- VMnLi2O5 (P4/nmm, No. 129): PBE+U largest local magnetic moment (spin contribution) 4.040 μB
- MnB2VO6 (R-3): vdW-DF-C09 N(E) within ~0.2 eV of E_F 0.434 states/eV per atom, spin polarisation near the Fermi level 100 %, largest local magnetic moment (spin contribution) 4.065 μB
- PbCsCl2Br perovskite (P4/mmm, No. 123): PBE (remark: doubtful) one-third of the trace of the high-frequency dielectric tensor 3.685, static refractive index n(0) averaged over directions 1.920
- ZrTaGe2 (Pmm2), -0.8% uniaxial strain along [010]: PBE atomic volume 18.4 Å3/atom